The recoil ejection of SiH2 from the surface of H/Si0.5Ge0.5(100)-(2×1) (1 H per dimer atom) + HCl (1.6 nm⁻²) (kick along the outward normal to the group SiH2 as a whole, which has 1 Si-Si and 1 Si-Ge bonds to the surface and whose Si lies 1.87 Å below the highest atom, 1.22 nm² cell at 0 K, one trajectory after a recoil of 5.673 eV) was studied in r²SCAN molecular dynamics, where its force pulling the SiH2 back (at 8.95 fs) equals 2.92 eV/Å, its force pulling the SiH2 back (at 19.46 fs) equals 3.47 eV/Å, its force pulling the SiH2 back (at 33.43 fs) equals 2.60 eV/Å, its force pulling the SiH2 back (at 52.35 fs) equals 1.11 eV/Å, its force pulling the SiH2 back (at 85.35 fs) equals 0.33 eV/Å and its force pulling the SiH2 back (at 131.55 fs) equals 0.01 eV/Å.